Formula, Symmetry, Case, Functional, Remark, Anisotropic ¹⁸⁷Re hyperfine constant b (A∥ = a + 2b) [MHz]
indium gallium zinc oxide (InGaZnO4), "P2/m, #10", "substitutional rhenium impurity at the gallium site, Ga and Zn ordered in rows, charge +2, spin 1, about Cs symmetry, nucleus: Re with 5 O at 1.81 to 2.10 Å, part of the defect and with the most spin", PBEsol on HSE06 geometries, "transition-metal guests' couplings missed their lab check; the orbital term is left out, and may be large", 108